DFT results

We ran r2SCAN molecular dynamics on the recoil ejection of HfF from the surface of F-substituted a-HfO<sub>2</sub> that started with 6.7 OH per nm², with 5.0 F per nm² replacing OH (E<sub>kick</sub> = 26.71 eV away from the surface along its normal, on HfF as a whole incl. bridging ligands, single run, 5 Hf-O and 1 F-Hf anchoring bonds, Hf 4.36 Å below the topmost atom, 1.19 nm² cell, 0 K, fragment tracked as kicked atoms with attached ligands, dissociated ones removed) (remark: may be off, as the trajectory didn't conserve energy well; a learned potential made the glass) and found that its magnetic moment within the departing fragment's atomic spheres at 241.3 fs is 0.00 μ_B, its magnetic moment within the departing fragment's atomic spheres at 280 fs is 0.00 μ_B, its magnetic moment within the departing fragment's atomic spheres at 322 fs is 0.00 μ_B, its magnetic moment within the departing fragment's atomic spheres at 364 fs is 0.00 μ_B and its magnetic moment within the departing fragment's atomic spheres at 410.5 fs is 0.00 μ_B.